First-principles data

hydroxylated m-ZrO2(-111) with 4.5 bridging OH/nm², reaction EtOH → OEt* + H* (by O-H scission; EtOH = ethanol), 1.33 nm² surface unit cell | optB88-vdW//r²SCAN+rVV10 (remark: r2SCAN+rVV10 missed its lab check on barriers; a lower path may exist; includes a rearrangement of the surface) | transition-state energy relative to the adsorbed state 0.51 eV
gaseous Ru(PhEt), name: (ethylbenzene)ruthenium | B2GP-PLYP-D3(BJ)//ωB97X-D3(BJ) (remark: the singlet is spin-contaminated, so the true gap is probably about twice this) | E(singlet) − E(triplet) 0.32 eV
a-Al2O3 slab with 7.2 surface OH per nm², reaction [C4H10O3P]* + Mo(cht)(CO)3 → [C4H10O3P]Mo(cht)(CO)2* + CO (Mo(cht)(CO)3 = tricarbonyl(cycloheptatriene)molybdenum) at a full inhibitor layer of butylphosphonic acid (bound by BuPO3H2 + OH* → PC4H10O3* + H2O; 5.4 per nm²), less one molecule per cell,, 1.11 nm² surface unit cell | HSE06-D3(BJ)//r²SCAN+rVV10 (remark: not checked against measurements; an unconfirmed saddle; one patch of a glass that a learned potential made; the reference layer relaxed to a lower form; the slab has a lower form) | transition-state level, with the zero of energy at the separated reactants 1.52 eV | transition-state energy relative to the adsorbed state 2.27 eV
gaseous ReBr2, name: rhenium dibromide | B2GP-PLYP-D3(BJ)//ωB97X-D3(BJ) (remark: not checked against measurements) | vertical ionisation energy (VIE) 9.00 eV | adiabatic ionization potential 8.57 eV | vertical electron affinity 2.34 eV | electron affinity (adiabatic) 2.35 eV | vertical detachment energy of the anion 2.37 eV
Cu (Fm-3m), adsorbed atomic Cl on the (111) surface, Cl in an hcp hollow at the {100}-microfaceted (A) step of unreconstructed (557), coordinated to 2 terrace Cu and 1 Cu at the base of the step, terrace width 12.4 Å, Cl spacing 7.6 Å along the step | DFT-PBEsol | height relative to the unrelaxed step edge -0.19 Å | in-plane offset Δx from the unrelaxed step edge in the step-down direction 3.12 Å | nearest Cl–Cu separation 2.33 Å
vitreous HfSiO4, reaction Hf-O + HCl → Hf-Cl + H-O of one molecule with one Hf-O bond, for one 1.95 Å Hf–O bond selected for low product energy, attacked Hf coordinated by 6 O, leaving O by 2 Hf, Hf–O–Hf angle 107° | r²SCAN+rVV10 (remark: a learned potential made the glass; other bonds change too; the molecule splits at another bond first; the attacked bond doesn't fully break) | ZPE correction to ΔE_rxn (relative to the separated gas molecule and glass) 0.13 eV
gaseous NbO(NH2)2⁻, singlet, anion of: diamidooxoniobium | r²SCAN-D4//ωB97X-D3(BJ) | S–T gap E_triplet − E_singlet (without ZPVE) 0.30 eV
loss of one H atom from adsorbed CH2CHC(O)CHCHCHC to the Ni(111) surface, leaving CH2CHC(O)CHCCHC* and H* | harmonic transition-state theory on r²SCAN+rVV10//rev-vdW-DF2 (remark: the same calculation in rev-vdW-DF2 missed its lab check on barriers; close to its periodic image, so may depend on the cell's size) | log10(k_f/s⁻¹) at 200 °C 5.8 | log10(k_f/s⁻¹) at 300 °C 7.1 | log10(k_f/s⁻¹) at 400 °C 8.0